Within PBEsol, the (010) orthorhombic scandium indium yttrium nitride Sc₂InY₂N₅ surface [Immm, no. 71] (4.7 Å film) is found to have a mean distance to the nearest neighbour of 2.204 Å, a distance between the film's outermost nuclei of 3.015 Å and a shortest distance between two atoms of 2.077 Å.

Within r2SCAN, the (101̄0) trigonal potassium platinum fluoride K₂PtF₆ surface [P3̄m1, no. 164] (10.2 Å film) is found to have an electron affinity of 3.3 eV.